We ran PBEsol on a S dopant on a Se site (S_Se) (5-fold site) in triclinic Pd3Se4 (P-1) (site fraction 1/20) and found that its substitution energy is 0.12 eV.

We ran PET-OMat-S (machine-learned potential) on Be substituting for Cu in Ba2CuO3 (Immm) (1 in 5) and found that its substitution energy is -2.73 eV.

We ran r2SCAN+rVV10 on an O dopant on a C site (O_C) in trigonal CV2 (P-3m1) (site fraction 1/9) and found that its substitution energy is -2.63 eV.

We ran r2SCAN on a Mg dopant on an In site (Mg_In) in hexagonal Pd2InSb (P-6m2) (site fraction 1/8) (remark: doubtful) and found that its substitution energy is 0.01 eV.

When Cu substituting for Fe in FeRh2Se4 (P-1) (1 in 4) is calculated with MS-PBEl (remark: doubtful: it includes the strain energy of another functional's geometry), the substitution energy is 0.05 eV.

We ran PBEsol on an Au dopant on a Ti site (Au_Ti) in cubic Ti6Ir7Al16 (Fm-3m) (site fraction 1/6) and found that its substitution energy is -0.37 eV.

When an Ag dopant on a Cu site (Ag_Cu) in trigonal Y2CuAl3 (P3m1) (site fraction 1/4) is calculated with MS-PBEl (remark: doubtful: it includes the strain energy of another functional's geometry), the substitution energy is -0.17 eV.

When a Sn dopant on a Ta site (Sn_Ta) in tetragonal nickel tantalate (NiTa2O6) (P42/mnm) (site fraction 1/8) is calculated with OFR2 (remark: doubtful: it includes the strain energy of another functional's geometry), the substitution energy is 5.44 eV.